AgAu2Pt [F-43m], on the lattice of AgAu2In by GGA-PBEsol → mean distance to the nearest neighbour 2.853 Å, mean distance from the Pt site to its 8 nearest neighbours 2.853 Å
Li2TaNbO6 [R-3] by GGA-PBEsol → calculated smallest direct gap 3.003 eV
gamma-molybdenum monocarbide [#187] by GGA-PBE → density of states within about 0.2 eV of the Fermi level 0.216 states/eV per atom, mean Fermi velocity 5.504 10⁵ m/s, Drude plasma energy (mean over directions) 4.159 eV, Drude plasma energy (in the basal plane) 4.317 eV, Drude plasma energy (along c) 3.824 eV, resistivity times mean free path, ρλ (mean over directions) 16.62 10⁻¹⁶ Ω m²
indium(III) arsenate [#152] by DFT-LDA → mean electron mass 0.38 electron masses